* CH3Cl/Ni(111) adsorption system: r²SCAN+rVV10//rev-vdW-DF2 (remark: the same calculation in rev-vdW-DF2 missed its lab check on binding energies) harmonic free energy of adsorption at 10 Pa (200 °C) 0.48 eV, harmonic free energy of adsorption at 10 Pa (300 °C) 0.69 eV, harmonic free energy of adsorption at 10 Pa (400 °C) 0.90 eV